Computed values

Within HSE06, a pair made of a substitutional Be impurity at the Ga site and a substitutional As impurity at the N site (Be<sub>Ga</sub>–As<sub>N</sub>) in alpha-GaN (charge 0, spin 1/2, about Cs symmetry, nucleus: Ga with 3 N at 1.92 to 1.94 Å and 1 As at 2.30 Å, 2.3 Å from the atom with the most spin, mean of 2 alike) is found to have a nuclear quadrupole coupling constant (NQCC) of gallium-69 of 10.5 MHz, an asymmetry of the EFG tensor of 0.68, a Voronoi spin population of the atom of 0.018 electrons, a N<sub>s</sub>↑ − N<sub>s</sub>↓ in the atom's PAW sphere of -0.002 electrons, a N<sub>p</sub>↑ − N<sub>p</sub>↓ in the atom's PAW sphere of 0.004 electrons and a d-projected spin magnetization within the atom's PAW sphere of 0.006 electrons.